Computed values

Crystal; System; Theory; Remark; Isotropic ⁷³Ge hyperfine coupling a [MHz]; Axial ⁷³Ge hyperfine coupling b (A∥ = a + 2b) [MHz]
zinc blende SiGe; missing silicon atom adjacent to a boron-on-germanium substitution (VSi–BGe), an ordered alloy, charge 0, spin 1/2, about Cs symmetry, nucleus: Ge with 3 Si at 2.39 to 2.40 Å, with the most spin; PBEsol on HSE06 geometries; the isotropic part lacks core polarization; -110; -13.8